DFT results

Compound & Symmetry & Case & Theory & Remark & Result \\
\hline
Rb$_{2}$NbO$_{3}$F & - & thin film exposing the (100) face, thickness ~10 Å, Na replacing the outermost Rb atoms & HSEsol & - & IP 5.78 eV \\
tetragonal Ag$_{7}$Cu$_{3}$ & P4/mmm & - & BEEF-vdW & - & calculated VBM–CBM gap 0.00 eV \\
tetragonal ordered Zr$_{0.5}$Ti$_{0.5}$IrCoZn & P-4m2 & neutral $\mathrm{Ti_{Ir}}$, cell size N$_{atoms}$ = 32 & r2SCAN meta-GGA & - & DOS near E$_{F}$ (about ±0.4 eV) 0.428 states/eV per atom; spin polarization around the Fermi energy 8.07 %; total magnetization of the cell 1.679 μB; largest local magnetic moment (spin contribution) 1.216 μB \\
tetragonal Fe$_{2}$Al & I4/mmm & (100) surface plane, 4.3 Å thin film & HSE06 hybrid DFT & doubtful: it includes the strain energy of another functional's geometry & surface energy 1.87 J/m² \\
trigonal BaMnP$_{2}$S$_{8}$ & P-3 & $\mathrm{As_{P}}$, 1/6 substitution & DFT (PBEsol) & - & total magnetization of the cell 9 μB; largest local magnetic moment (spin contribution) 2.471 μB \\
trigonal BeCdSSe & P3m1 & - & HSE06 hybrid DFT & - & enthalpy of formation -0.71 eV/atom \\
BaPd2AsSb & Fmmm & - & r2SCAN meta-GGA & - & cell parameter a 6.570 Å; lattice parameter b 6.572 Å; c-axis lattice parameter 21.34 Å; calculated density 7.883 g/cc; mean nearest-neighbour distance 2.820 Å; mean separation ⟨d⟩ between antimony and its 6 closest neighbors 2.809 Å \\
tetragonal Ti$_{5}$In$_{2}$Sb & I4/mmm & neutral $\mathrm{Sb_{i}}$, cell size N$_{atoms}$ = 32 & HSE06 hybrid DFT & - & DOS near E$_{F}$ (about ±0.4 eV) 0.515 states/eV per atom \\
orthorhombic CdHg$_{2}$S$_{3}$ & Cmc2$_{1}$ & (100) surface plane, 6.2 Å thin film & MS1 & - & calculated direct gap E$_{g}$,dir 2.236 eV \\
tetragonal Cu$_{4}$O$_{3}$ & I4$_{1}$/amd & $\mathrm{N_{O}}$ (site 1 of 2), 16.7% N doping & HSE06 hybrid DFT & - & DOS near E$_{F}$ (about ±0.4 eV) 0.131 states/eV per atom; spin polarization around the Fermi energy 96.89 %; total magnetization of the cell 3 μB; largest local magnetic moment (spin contribution) 0.599 μB \\
TaTiMo2Al12 & Fmmm & Si substituting for Al (next to 8 Al and 4 Mo), 1 in 24 & r2SCAN meta-GGA & - & DOS near E$_{F}$ (about ±0.4 eV) 0.337 states/eV per atom \\
tetragonal Li$_{2}$HgSiSe$_{4}$ & I-42m & (100) surface plane, 14.3 Å thin film & DFT (PBEsol) & - & calculated VBM–CBM gap 0.83 eV \\